DFT results

perfect crystal of fcc Cu, uniaxial extension normal to (310), 0 K, transverse dimensions held constant, no shearing, minimal periodic cell forbids slip, + = tension by DFT-PBEsol → axial stress at an applied strain of 33.75% 24.9 GPa, axial stress at an applied strain of 34.5% 24.9 GPa, axial stress at an applied strain of 36% 24.9 GPa, axial stress at an applied strain of 39% 24.8 GPa, axial stress at an applied strain of 42% 24.5 GPa
interstitial O at the Σ7 (321)[-111] symmetric tilt grain boundary in bcc W, areal density of 1 O per 0.38 nm² of interface, extension normal to the interface at 0 K, in-plane cell vectors frozen, 60-site bicrystal, minimum width 5.5 Å, interfaces 13 Å apart, strain relative to the O-free bicrystal length, tensile stress positive by RPBE → axial stress at an applied strain of 0% -6.8 GPa, axial stress at an applied strain of 3% 5.7 GPa, axial stress at an applied strain of 6% 15.8 GPa, axial stress at an applied strain of 9% 23.2 GPa, axial stress at an applied strain of 9.75% 24.4 GPa, axial stress at an applied strain of 10.5% 20.1 GPa
H at an interstitial site in the Σ9(114)[1-10] symmetric tilt grain boundary of bcc Mo, areal density of 1 H per 0.21 nm² of interface, extension normal to the interface at 0 K, in-plane cell vectors frozen, 36-site bicrystal, minimum width 4.5 Å, interfaces 14 Å apart, strain relative to the H-free bicrystal length, tensile stress positive by RPBE → axial stress at an applied strain of 13.5% 24.8 GPa
fcc Al Σ5(210)[001] STGB (Cd on a host site at the boundary), areal density of 1 Cd per 0.18 nm² of interface, extension normal to the interface at 0 K, in-plane cell vectors frozen, 32-site bicrystal, minimum width 4.0 Å, interfaces 15 Å apart, strain relative to the Cd-free bicrystal length, tensile stress positive by RPBE → axial stress at an applied strain of 14.25% 6.1 GPa